First-principles data

DFT-HSE06 gives Al on Zr's site next to N on O's site in monoclinic ZrO2 [P21/c] (charge -1, spin 1/2, on the O site with 3 Zr at a mean 2.09 Å, about C1 symmetry, nucleus: Zr with 6 O at 2.05 to 2.31 Å and 1 N at 2.22 Å, 2.22 Å from the atom with the most spin) (remark: this charge is never the stable one; the isotropic part is numerically unsure by about 3 MHz; the isotropic part lacks core polarization) a zirconium-91 principal hyperfine coupling (smallest in magnitude) of 12.7 MHz, an intermediate-magnitude principal value of the ⁹¹Zr hyperfine tensor of 14.0 MHz and a ⁹¹Zr principal hyperfine coupling constant of largest magnitude of 15.1 MHz.